According to N12, TaVPt4Ni2 (space group C222) (remark: doubtful: it includes the strain energy of another functional's geometry) has an energy relative to the composition-weighted average of TaPt2Ni and VPt2Ni in their I-4m2 forms of 5.602 meV atom⁻¹.
At the DFT-PBEsol level, v_Co× in Na2AuCoO4 (sodium gold cobalt oxide) (space group Amm2) (32 atoms per supercell, pure elements as reference) (remark: not the ground state) shows an E_form of 4.11 eV.